First-principles data

DFT-PBEsol predicts that TaSi (I41/amd) has a basal-plane ρλ of 7.910 10⁻¹⁶ Ω m² and a ρλ product along [001] of 8.413 10⁻¹⁶ Ω m².
DFT-HSE06 predicts that tetragonal Bi2CsRbSr2 (P4mm) has a calculated Eg of 1.16 eV.